[DD-PBE0 on HSE06 geometries] tetragonal SrTiO₃, Cr dopant on a Ti site, charge -1, spin 3/2, about C1 symmetry, nucleus: Ti with 6 O at 1.91 to 2.02 Å, 3.88 Å from the atom with the most spin, mean of 3 alike (remark: not checked against measurements; some of the distortion may be the host's own; its structure isn't quite that of the measured centre): ⁴⁷Ti quadrupolar coupling constant = -6.54 MHz